Within DFT-r2SCAN, LaPtSi (I41md) is found to have an energy of formation of -1.2 eV per atom.
cubic lithium calcium rhodium hydride (LiCa<sub>2</sub>RhH<sub>6</sub>) (Fm-3m) was studied in DFT-r2SCAN, where its energy of formation equals -0.6 eV per atom.
Within DFT-r2SCAN, hexagonal ErMgGa intermetallic (P-62m) is found to have an energy of formation of -0.6 eV per atom.
Within r2SCAN+rVV10, monoclinic Bi<sub>2</sub>Te<sub>2</sub>S (C2/m) is found to have an energy of formation of -0.3 eV per atom.
Within DFT-r2SCAN, orthorhombic yttrium aluminum germanide (Y<sub>5</sub>AlGe<sub>2</sub>) (Ama2) is found to have an energy of formation of -0.7 eV per atom.
Within DFT-r2SCAN, orthorhombic USc<sub>2</sub>O<sub>5</sub>F<sub>2</sub> (Cmmm) is found to have an energy of formation of -3.7 eV per atom.
Within r2SCAN+rVV10, monoclinic Hg<sub>3</sub>BClF<sub>3</sub> (Cm) is found to have an energy of formation of -1.6 eV per atom.
monoclinic potassium barium tin sulfide (K<sub>2</sub>BaSnS<sub>4</sub>) (Cm) was studied in r2SCAN+rVV10, where its energy of formation equals -1.5 eV per atom.
full-Heusler SnTiRu<sub>2</sub> was studied in DFT-r2SCAN, where its energy of formation equals -0.6 eV per atom.
Within r2SCAN+rVV10, Mg2ScTaO6 (R3) is found to have an energy of formation of -3.3 eV per atom.
Within DFT-HSE06, tetragonal ZnCaNF (P4/nmm) is found to have an energy of formation of -1.6 eV per atom.
RbNaSiO3 (Pc) was studied in DFT-PBEsol, where its energy of formation equals -2.3 eV per atom.
Within DFT-PBEsol, cubic Ti<sub>2</sub>OsRh intermetallic (Fm-3m) is found to have an energy of formation of -0.7 eV per atom.
Na4SnW3O12 (Cc) was studied in r2SCAN+rVV10, where its energy of formation equals -2.2 eV per atom.
Within DFT-r2SCAN, rhombohedral lanthanum gold oxide (LaAuO<sub>2</sub>) (R-3m) is found to have an energy of formation of -2.3 eV per atom.
Within DFT-r2SCAN, monoclinic La<sub>3</sub>Y<sub>3</sub>Ir<sub>2</sub> intermetallic (P2<sub>1</sub>/m) is found to have an energy of formation of -0.5 eV per atom.
Within DFT-r2SCAN, orthorhombic calcium yttrium nickel hydride (CaYNiH<sub>5</sub>) (Imm2) is found to have an energy of formation of -0.6 eV per atom.
monoclinic TlGeBr<sub>2</sub>Cl (Cm) was studied in PBE0, where its energy of formation equals -0.8 eV per atom.
hexagonal hafnium vanadium gallium carbide (HfVGaC) (P-6m2) was studied in DFT-PBE, where its energy of formation equals -0.6 eV per atom.
BaZnInP2 (R-3m) was studied in DFT-r2SCAN, where its energy of formation equals -0.8 eV per atom.
orthorhombic tin selenide (SnSe) (Ama2) was studied in DFT-r2SCAN, where its energy of formation equals -0.4 eV per atom. As measured, SnSe (Pnma) has a formation enthalpy of -88.6 kJ/mol.
Within vdW-DF-cx, Tl2ZnSe2S2 (C2) is found to have an energy of formation of -0.3 eV per atom.
trigonal Hf<sub>4</sub>B<sub>2</sub>N<sub>3</sub> (P-3m1) was studied in DFT-r2SCAN, where its energy of formation equals -1.6 eV per atom.
Within rev-vdW-DF2, alpha-Bi<sub>2</sub>Te<sub>3</sub> is found to have an energy of formation of -0.2 eV per atom. Experiment gives it a formation enthalpy of -78.24 kJ/mol (298 K).